DFT results

DFT (PBEsol) gives TaTiRu₂Rh₂Co₂ (#47) (1 + 1 superlattice) an average distance from Ti to its 12 nearest neighbors of 2.638 Å.
DFT (PBE) predicts that Hf5Ti5Nb2 (Pc) (2 + 2 superlattice) has an average distance from Ti to its 12 nearest neighbors of 3.018 Å and an average distance from Hf to its 12 nearest neighbors of 3.112 Å.